First-principles data

When SiGeC4N8 (space group P-43m) is calculated with DFT-LDA (remark: doubtful: it includes the strain energy of another functional's geometry), the energy of mixing from SiC2N4 and GeC2N4 in the Pn-3m structure is -0.134 meV/atom.